Calculated properties

We ran DFT-PBE on rhombohedral ordered Sc0.75In0.25N [R-3m] and found that its conduction-band effective mass is 0.43 m₀.
We ran r2SCAN+rVV10 on trigonal GeBi3SbTe7 [P3m1] (+2.4% (0001) biaxial strain) and found that its conduction-band effective mass is 0.14 m₀.
When P-AuBr (-2.25% uniaxial strain parallel to [100]) is calculated with PBE+D3(BJ), the conduction-band effective mass is 0.66 m₀.
We ran optB88-vdW on triclinic Hf2ZrSi3N8 [P1] (-1% (010) biaxial strain) and found that its conduction-band effective mass is 1.13 m₀.
We ran DFT (LDA) on rhombohedral Bi2AlGaO6 (bismuth aluminum gallium oxide) [R3] and found that its conduction-band effective mass is 0.49 m₀.
We ran DFT-PBEsol on monoclinic Y6ScGaN8 (yttrium scandium gallium nitride) [C2/m] (remark: doubtful: the gap is so narrow that the bands may be inverted) and found that its conduction-band effective mass is 0.19 m₀.
We ran DFT-PBEsol on monoclinic Pb2ZrHfO6 (lead zirconium hafnium oxide) [Cm] (remark: doubtful) and found that its conduction-band effective mass is 0.36 m₀.
When ilmenite LiNbO3 is calculated with DFT (r2SCAN), the conduction-band effective mass is 2.49 m₀.
When InGa4AlP6 [R3] is calculated with r2SCAN+D4, the conduction-band effective mass is 0.17 m₀.
We ran DFT-PBEsol on monoclinic YLaTaNbO8 [P2] and found that its conduction-band effective mass is 2.87 m₀.
We ran DFT-PBEsol on trigonal HgZn3S2Se2 [P3m1] and found that its conduction-band effective mass is 0.08 m₀.
We ran PBE+D3 on Li2SrGeS4 [I-42m] (-1.6% biaxial strain in the (001) plane) and found that its conduction-band effective mass is 0.43 m₀.